{"formula": "KLaSn2Se6", "sg": "P4/mmm", "xc": "PET-OMat-S (machine-learned potential)", "remark": "without LO-TO splitting", "highest-frequency Γ mode without LO–TO splitting [cm^-1]": 192}
{"formula": "Mo2WTa", "sg": "P2/m", "xc": "RPBE", "remark": "without LO-TO splitting", "highest-frequency Γ mode without LO–TO splitting [cm^-1]": 231}